{"formula": "In2Pt3", "sg": "P63/mmc, no. 194", "xc": "PBEsol", "remark": "doubtful", "density of states N(E) averaged over approximately E_F ± 0.4 eV [states/eV per atom]": 0.208}
{"formula": "Hf2SrBaO6", "sg": "P4/mmm, no. 123", "case": "shear strain of +2.4% between the [110] and [001] directions", "xc": "PET-OMat-S (machine-learned potential)", "elastic strain energy [meV/atom]": 2.198, "shearing stress (τ) [GPa]": 2.021}